{"formula": "gallium arsenide (GaAs)", "case": "zinc interstitial (Zn(i))", "xc": "r²SCAN", "Bader charge on Zn for defect charge state q = +2 [e]": 0.68, "Bader charge on Zn for defect charge state q = +1 [e]": 0.45, "Bader charge on Zn for defect charge state q = 0 [e]": 0.10}
{"formula": "cristobalite-like germanium diselenide", "sg": "No. 122", "case": "zinc-on-germanium substitution (Zn(Ge))", "xc": "r²SCAN+rVV10", "Bader charge on Zn for defect charge state q = 0 [e]": 0.77, "Bader charge on Zn for defect charge state q = -2 [e]": 0.78}